Simulation summary

LiScO2 in I41/amd by hybrid DFT (HSE06) → net spin moment 0.00 μB/atom
Ca2NH in I41/amd by r2SCAN+D3 → net spin moment 0.00 μB/atom
orthorhombic Sr2BiTaO6 in #36 by DFT (r2SCAN) → net spin moment 0.00 μB/atom
tetragonal CdMoTeO6 in #113 by r2SCAN+D4 → net spin moment 0.00 μB/atom
cubic SrMnInH6 in #216 by DFT (r2SCAN) → net spin moment 0.00 μB/atom
monoclinic TiAs2O7 in #15 by DFT (r2SCAN) → net spin moment 0.00 μB/atom
tetragonal ZnAs2 in #98 by DFT (r2SCAN) → net spin moment 0.00 μB/atom
hexagonal LaIr3Be2 in #191 by DFT (r2SCAN) → net spin moment 0.00 μB/atom
monoclinic CuHgAlSe3 in #8 by hybrid DFT (HSE06) → net spin moment 0.00 μB/atom
NaSb5S8 in P-1 by r2SCAN+rVV10 → net spin moment 0.00 μB/atom
cubic YZr3N4 in #221 by DFT (r2SCAN) → net spin moment 0.00 μB/atom
NiAs-type MgTe in P63/mmc by DFT-PBE → net spin moment 0.00 μB/atom